Crystal; Case; Method; Remark; Net s spin on the atom (in its PAW sphere) [electrons]; Net p spin on the atom (in its PAW sphere) [electrons]; Net d spin on the atom (in its PAW sphere) [electrons]
amorphous InGaZnO4 (cooled at 3 K/ps); "In atom (neighbours O at 2.11, 2.14, 2.16, 2.23, 2.24 and 2.42 Å; nearest metal In at 3.13 Å; 4.88 Å from the defect) at an O vacancy (charge +1; the missing O was bonded to 2 In and 1 Ga; nearest metals In at 2.0 Å, Ga at 2.0 Å, In at 2.1 Å, Ga at 3.3 Å and Zn at 3.5 Å)"; DFT-r2SCAN; "a learned potential made the glass; it may ionize in a larger cell; this form is never the stable one in HSE06"; 0.002; 0.000; 0.000